Simulation summary

With r2SCAN with spin–orbit coupling, we obtain for negative charge carriers (e⁻) in zircon-type HoVO₄ an absolute Seebeck coefficient S(T = 900 K) at doping level N = 1e+18 cm⁻³ of -662 μV/K, an absolute Seebeck coefficient S(T = 900 K) at doping level N = 1e+19 cm⁻³ of -464 μV/K, an absolute Seebeck coefficient S(T = 900 K) at doping level N = 1e+20 cm⁻³ of -270 μV/K and an absolute Seebeck coefficient S(T = 900 K) at doping level N = 1e+21 cm⁻³ of -104 μV/K. Calculations on negative charge carriers (e⁻) in Dy₂NiAs₂ in P6₃/mmc, #194 with HSE06 yield an absolute Seebeck coefficient S(T = 300 K) at doping level N = 1e+18 cm⁻³ of -10 μV/K, an absolute Seebeck coefficient S(T = 300 K) at doping level N = 1e+19 cm⁻³ of -11 μV/K, an absolute Seebeck coefficient S(T = 300 K) at doping level N = 1e+20 cm⁻³ of -12 μV/K and an absolute Seebeck coefficient S(T = 300 K) at doping level N = 1e+21 cm⁻³ of -19 μV/K. Calculations on Cu2BeGeS4 in I-42m with r2SCAN yield a mean on-site interatomic force constant (IFC) for Cu of 77 N/m, a mean on-site interatomic force constant (IFC) for Be of 113 N/m, a mean on-site interatomic force constant (IFC) for Ge of 228 N/m and a mean on-site interatomic force constant (IFC) for S of 169 N/m. With r2SCAN, we obtain for Ca₂MgP₂ in Cmc2₁, #36 a shortest Mg–P bond length of 2.52 Å and a shortest Ca–P bond length of 2.85 Å. With r2SCAN+rVV10, we obtain for ScBr₃ in R-3, #148 a phonon free energy F_ph(50 K) of 24 meV/atom, a phonon free energy F_ph(100 K) of 18 meV/atom, a phonon free energy F_ph(200 K) of -8 meV/atom, a phonon free energy F_ph(298 K) of -45 meV/atom, a phonon free energy F_ph(600 K) of -201 meV/atom and a phonon free energy F_ph(1000 K) of -468 meV/atom. With r2SCAN, we obtain for spinel ZnCr₂S₄ a root-mean-square displacement of Zn along one axis at 298 K of 0.088 Å, a root-mean-square displacement of Cr along one axis at 298 K of 0.072 Å and a root-mean-square displacement of S along one axis at 298 K of 0.076 Å. Calculations on BaY₂Ge₃O₁₀ in P2₁/m, #11 (600 K) with r2SCAN yield a 50% quantile of the κ_L-weighted phonon frequency distribution for a 100 nm grain size of 57 cm-1 and a 90% quantile of the κ_L-weighted phonon frequency distribution for a 100 nm grain size of 264 cm-1. With r2SCAN with spin–orbit coupling, we obtain for BaP₄Te₂ in Pnma, #62 (remark: The undoped crystal's own electrons and holes change the coefficient by 10 μV/K or more up to 10¹⁸ per cm³ at 900 K, and the second set's often at heavier doping and lower temperature too. Those values hang on the gap, and on giving electrons and holes the same relaxation time. r2SCAN usually makes a gap too narrow. HSE06 gives these bands a gap of 1.64 eV) a relaxation-time-normalized electrical conductivity of the undoped crystal parallel to the a axis at 900 K of 0.0027 ×10¹⁸ per Ω m s, an intrinsic σ/τ along b at 900 K of 0.0031 ×10¹⁸ per Ω m s and an undoped electrical conductivity over relaxation time along the c axis at 900 K of 0.0032 ×10¹⁸ per Ω m s. Calculations on Ti₃C₂O in C2/m, #12 with r2SCAN yield a root mean square electron velocity on the Fermi surface of 0.47 ×10⁶ m/s, an Allen–Dynes logarithmically averaged phonon energy of 42 meV, an α²F(ω)/ω-weighted RMS phonon energy of 50 meV, an EPC constant λ × second moment of the phonon energy ⟨ω²⟩ of 970 meV², a phonon energy at which the cumulative electron-phonon coupling λ(ω) reaches half its total of 42 meV and a highest phonon energy ħω_max of 87 meV. With HSE06 with spin–orbit coupling, we obtain for hole-type charge carriers in Ba₄YSbO₈ in Cmmm, #65 (remark: The holes are so heavy that they may hop rather than move in bands, which the calculation assumes) a max. power factor/τ (T = 300 K) of 7.2 ×10¹⁰ W/(m K² s), a max. power factor/τ (T = 600 K) of 10 ×10¹⁰ W/(m K² s) and a max. power factor/τ (T = 900 K) of 17 ×10¹⁰ W/(m K² s). With r2SCAN and HSE06, we obtain for Gd₄Zr₃O₁₂ in P1, #1 (remark: signs depend on the cell's orientation) a piezoelectric stress coefficient e31 of 0.03 C/m2, a piezoelectric stress coefficient e32 of -0.41 C/m2, a piezoelectric stress coefficient e33 of -0.54 C/m2, a piezoelectric stress coefficient e34 of 0.23 C/m2, a piezoelectric stress coefficient e35 of 0.02 C/m2 and a piezoelectric stress coefficient e36 of 0.00 C/m2. Calculations on KGd₂CuS₄ in Cmcm, #63 (600 K) with r2SCAN yield a median phonon mean free path for heat conduction of 16 nm, a median speed of heat-carrying phonons of 2.2 km/s and a median relaxation time of heat-carrying phonons of 7.2 ps.